Task: estimate the HSE06 result for an Au dopant on a Ga site in gallium mononitride (in its lowest form at each charge) (remark: it may have changed its form; not checked against measurements).
Answer: change in formation energy at -2% biaxial strain in the (001) plane (charge 0) 97 meV

Q: What does HSE06 give for an Ir interstitial in 4H-carborundum (in its lowest form at each charge) (remark: a charge isn't stable at this strain; not checked against measurements)?
A: The change in formation energy at -2% biaxial strain in the (001) plane (charge 0) is 1246 meV.

Task: estimate the HSE06 result for a F dopant on an O site neighboring a H interstitial in hafnium zirconate in Pc (an ordered alloy, in its lowest form at each charge) (remark: it may have changed its form; not checked against measurements).
Answer: change in formation energy at -2% biaxial strain in the (001) plane (charge 0) -43 meV

Task: estimate the HSE06 result for Al on Ga's site next to interstitial O in beta-Ga2O3 in C2/m (in its lowest form at each charge) (remark: it may have changed its form; not checked against measurements).
Answer: change in formation energy at -2% biaxial strain in the (001) plane (charge -2, Fermi level at the valence band top) 73 meV and change in formation energy at +2% biaxial strain in the (001) plane (charge -2, Fermi level at the valence band top) -443 meV

Q: What does HSE06 give for a F dopant on an O site neighboring a H interstitial in o-hafnium dioxide in Pca2₁ (in its lowest form at each charge) (remark: it may have changed its form; not checked against measurements)?
A: The change in formation energy at -2% biaxial strain in the (001) plane (charge 0) is -33 meV.

Q: What does PBEsol give for a Co dopant on a Mo site in α-moly disilicide in I4/mmm (remark: it may have changed its form; not checked against measurements)?
A: The change in formation energy at -2% biaxial strain in the (001) plane is -198 meV.

Q: What does HSE06 give for a Li dopant on a Zn site neighboring a Zn antisite on the Ga site in indium gallium zinc oxide in P2/m (with its cations ordered, in its lowest form at each charge) (remark: it may have changed its form; not checked against measurements)?
A: The change in formation energy at -2% biaxial strain in the (001) plane (charge 0) is 126 meV and the change in formation energy at +2% biaxial strain in the (001) plane (charge 0) is -258 meV.

Q: What does HSE06 give for a La dopant on a Zr site in monoclinic zirconium oxide (in its lowest form at each charge) (remark: it may have changed its form; not checked against measurements)?
A: The change in formation energy at -2% biaxial strain in the (001) plane (charge -1, Fermi level at the valence band top) is 498 meV.

Q: What does HSE06 give for a Re interstitial in elemental silicon (in its lowest form at each charge) (remark: a charge isn't stable at this strain)?
A: The change in formation energy at -2% biaxial strain in the (001) plane (charge -1, Fermi level at the valence band top) is -145 meV and the change in formation energy at +2% biaxial strain in the (001) plane (charge -1, Fermi level at the valence band top) is -165 meV.

Task: estimate the HSE06 result for a vacancy of O in rhombohedral LaAlO3 in R-3c (in its lowest form at each charge) (remark: rough, as the host's stress is far from linear; it may have changed its form; not checked against measurements).
Answer: change in formation energy at -2% biaxial strain in the (001) plane (charge 0) -58 meV

Q: What does HSE06 give for a Se dopant on a N site in beta-trisilicon tetranitride in P6₃/m (in its lowest form at each charge) (remark: a doubtful state; a charge isn't stable at this strain; not checked against measurements)?
A: The change in formation energy at -2% biaxial strain in the (001) plane (charge -1, Fermi level at the valence band top) is 881 meV.